Simulation summary

Hf8Co2Pt (C2/m); DFT (r2SCAN); unscreened plasma energy of the conduction electrons: 1.92 eV; smallest principal value of unscreened ħω_p: 1.79 eV; lowest plasmon energy ħω_pl: 16.17 eV; percentage of solar radiation absorbed by an opaque slab: 44 %; visible light transmittance of a 10 nm film: 22 %; width of the hyperbolic frequency range: 0.00 eV
Na3Cr3SnS8 (R-3m); DFT (r2SCAN); effective hole mass parallel to the ab plane: 2.4 m₀; c-axis hole effective mass: 8.3 m₀
CuSn2TeS3 (R-3m); r2SCAN+rVV10; bulk modulus: 49 GPa
Sr2ScOsO6 (P21/c); DFT (r2SCAN); energy above hull (E_hull): 0.0 meV/atom; atomisation energy per atom: 6.07 eV per atom; crystal density: 6.59 g/cm3; energy of formation including the spin-orbit interaction: -2.793 eV per atom
Ta2W2Ru (I4/mmm); DFT (r2SCAN) (remark: metallic, and in good metals electrons carry most of the heat); electronic heat conductivity λ_e at 300 K by the Wiedemann–Franz–Lorenz law: 24 W/mK; K/G: 2.58; speed of sound (longitudinal): 4.99 km s⁻¹; shear sound velocity: 2.52 km s⁻¹; average sound speed v_avg: 2.83 km s⁻¹; Debye temperature: 333 K; κ_ph,min: 0.87 W/mK
double perovskite barium manganese tungstate; r2SCAN + spin-orbit coupling; orbital magnetic moment of manganese with spins along [1 1 −1]: 0.009 μ_B; orbital magnetic moment of manganese with spins along [1 −1 0]: 0.009 μ_B
Au2TeS (Cm); r2SCAN+rVV10; volume-normalized absorption cross section of a small nanosphere in water (400–700 nm): 15 μm²/μm³; volume-normalized absorption cross section of a small nanosphere in water (700–1350 nm): 1.8 μm²/μm³
ordered NbSI0.5Cl0.5 (Imm2); DFT (r2SCAN); energy above hull (E_hull): 33 meV/atom; atomisation energy per atom: 4.79 eV per atom; crystal density: 4.86 g/cm3; energy of formation including the spin-orbit interaction: -1.227 eV per atom
Cs2NaMnF6 (I4/mmm); r2SCAN+U; saturation magnetic polarisation J_s: 0.28 T
Mn3Pt (P-4m2); DFT (r2SCAN); wavelength at the reflectance minimum: 600 nm; reflectance R(λ_dip): 47 %
ordered Hf0.5Zr0.5ZnGa (P-3m1); DFT (r2SCAN); bare plasma frequency ω_pl: 4.16 eV; Fermi-surface rms average of v_F: 5.72 ×10⁵ m/s; electrical resistivity times electron MFP: 17.4 ×10⁻¹⁶ Ω m²; minimum plasma frequency: 3.17 eV; plasma frequency along the direction where it is highest: 5.64 eV; resistivity–mean free path product along the best axis: 10.6 ×10⁻¹⁶ Ω m²
NbGaSb (P4/nmm); DFT (r2SCAN); lightness in the CIE L*a*b* color space: 70; color coordinate a*: -1; CIE 1976 b* coordinate: -7; C*_ab: 7